DFT results

| compound | space group | case | theory | ionisation energy [eV] |
|---|---|---|---|---|
| (010)-oriented Cd4ZnS3Se2 surface | #8 | 8.2 Å thick layer | PBEsol | 5.88 |